First-principles data

BaGaF5 (space group P212121) / r²SCAN / electron mass (along a): 0.56 m_e / electron mass (along c): 0.60 m_e / electron mass (along b): 0.61 m_e
Ba2PaZrO6 (space group P4/mmm) / r²SCAN / interband ε2 (0.5 eV): 2.0 / interband ε2 (0.75 eV): 0.68 / interband ε2 (1 eV): 0.45 / interband ε2 (1.25 eV): 0.37 / interband ε2 (1.5 eV): 0.29 / interband ε2 (2 eV): 0.22